First-principles data

zinc-blende MgSe (F-43m)
functional: r²SCAN with the gap of HSE06, with independent particles
film's extinction coefficient k at 193 nm: 1.95
film's refractive index n at 193 nm: 2.51

Ga3CoV12 (Pmmm)
functional: r2SCAN
volume: 13.2 Å³/atom

Ga2LiNaSi4O12 (C2)
functional: HSE06
volume: 10.4 Å³/atom

PdIn4 (P4/nbm), (111) surface
functional: r²SCAN+rVV10
work function: 4.04 eV

Ca2BaO3 (P-3m1)
functional: Boltzmann equation in r²SCAN
share of the lattice thermal conductivity that is tunnelling between modes at 300 K by the Boltzmann equation in r2SCAN: 7.39 %
ratio of the best direction's lattice thermal conductivity to the worst's at 300 K by the Boltzmann equation in r2SCAN: 1.32
lattice thermal conductivity in its worst direction at 300 K by the Boltzmann equation in r2SCAN: 3.28 W/(m K)
mean width of the phonons, as a share of their frequency, at 300 K by the Boltzmann equation in r2SCAN: 3.47 %
mean lattice thermal conductivity at 300 K by the Boltzmann equation in r2SCAN: 3.98 W/(m K)
mean lattice thermal conductivity in r2SCAN at 300 K in grains of 20 nm: 2.36 W/(m K)

pyroxene-type GaBiO3
functional: an optimally tuned hybrid (PBE-based)
tuned share of exact exchange at short range: 22.8 %
spread of the Wannier function that it's tuned on: 1.00 Å²

CuMgInTe3 (Cm)
functional: HSE06
formation energy: -0.61 eV/atom

Sr3GeO (Pnma)
functional: HSE06
net magnetic moment: 0.00 μB/atom

wurtzite-stannite ZnCu2SiSe4
functional: HSE06
birefringence at 248 nm on HSE06's bands: 0.166
refractive index at 248 nm on HSE06's bands: 2.88

ordered MgTe0.75S0.25 (Pmm2)
functional: AMSET without the carriers' screening of phonons (r²SCAN's bands fitted to HSE06's, with spin-orbit coupling)
mobility of holes at 600 K by AMSET: 9 cm²/(V s)
peak power factor with holes at 600 K by AMSET: 3.8 μW/(cm K²)
Seebeck coefficient with 10¹⁹ holes per cm³ at 600 K by AMSET: 397 μV/K
peak figure of merit with holes at 600 K for an assumed lattice: 0.21
mobility of holes at 600 K by AMSET along the second-best axis: 4 cm²/(V s)
rate at which polar phonons scatter holes in the pure crystal at 600 K: 214.8 per ps

Ti3MnSr4O12 (Im-3m)
functional: HSE06
free path beyond which half of the heat is carried at 300 K by the Boltzmann equation in HSE06: 3.5 nm
share of the heat-carrying phonons' scattering that is by four-phonon collisions at 300 K by the Boltzmann equation in HSE06: 16.5 %
share of the lattice thermal conductivity in HSE06 at 300 K that is left in grains of 50 nm: 87.9 %

HfTeO5 (C2/c)
functional: HSE06, with r²SCAN's spin-orbit correction
calculated band gap in the photodiode: 4.04 eV